Formula  Symmetry  Case  Theory  Mean atomic volume [Å3/atom]
tetragonal WMoO₆  P4/mmm  -  PET-OMat-S (machine-learned potential)  14.1
tetragonal CoAgCuAl  I4̄m2  biaxially strained by +2% in the (001) plane  EAM (force field)  14.6